| crystal | space group | system | method | remark | result |
|---|---|---|---|---|---|
| ordered WSe1.5Te0.5 | P3m1, #156 | bismuth replacing tellurium (Bi_Te), 1 in 4 | DFT-PBEsol | doubtful: it includes the strain energy of another functional's geometry | energy of substitution 1.50 eV |
| CdHgBe2S4 | P3m1 | (11-20) surface, 7.5 Å film | PBE+D3(BJ) | - | calculated band-gap energy 2.06 eV |
| ordered AlTa0.25Nb0.75O4 | Immm, #71 | germanium replacing aluminum (Ge_Al) (site 1 of 2), 1 in 4 | mBJ | - | net spin magnetic moment per cell 1 Bohr magnetons; largest local spin magnetic moment μ_spin 0.455 Bohr magnetons |
| Rb2PdC2 | P-3m1, #164 | (11-20) facet, 8.2 Å film | DFT-PBE | - | VBM depth below vacuum 2.65 eV |